Calculated properties

At the AM05 level, the niobium aluminum carbide Nb$_{3}$AlC$_{2}$ (P6$_{3}$/mmc, #194) shows an average DOS within approximately ±0.4 eV of the Fermi level of 0.283 states/eV per atom.
At the HSE12s level, the cobalt indium carbide Co$_{3}$InC (Pm-3m, #221) shows an average DOS within approximately ±0.4 eV of the Fermi level of 0.408 states/eV per atom.
At the HSE06 level, the indium scandium oxide InScO$_{2}$ (C2/m, #12) shows an average DOS within approximately ±0.4 eV of the Fermi level of 0.240 states/eV per atom and a highest Gamma-point phonon wavenumber of the calculated cell of 616.8 cm⁻¹.
According to LDA, the tungsten molybdenum aluminum carbide W$_{3}$Mo$_{3}$Al$_{2}$C$_{4}$ (P3m1, #156) has an average DOS within approximately ±0.4 eV of the Fermi level of 0.729 states/eV per atom.
According to HISS, the barium gallium silicide Ba$_{2}$Ga$_{3}$Si (P6/mmm, #191) (-3% isotropic strain within the (11-20) plane) has an average DOS within approximately ±0.4 eV of the Fermi level of 0.351 states/eV per atom, an E(ε) − E(0) of 19.44 meV/atom and a direction-averaged in-plane stress σ$_{ip}$ (positive for tension) of -3.864 GPa.
At the SCAN level, Ge3C4 (R3m) shows an average DOS within approximately ±0.4 eV of the Fermi level of 0.115 states/eV per atom.
At the vdW-DF-cx level, V$_{3}$W$_{2}$ intermetallic (Fmmm, #69) shows an average DOS within approximately ±0.4 eV of the Fermi level of 1.054 states/eV per atom.
At the HSE06+D3(BJ) level, Nb$_{8}$TeS$_{3}$ (I4mm, #107) shows an average DOS within approximately ±0.4 eV of the Fermi level of 0.431 states/eV per atom and an excess enthalpy over a mechanical mixture of P4/nmm Nb$_{2}$Te and P4/nmm Nb$_{2}$S of 24.90 meV/atom.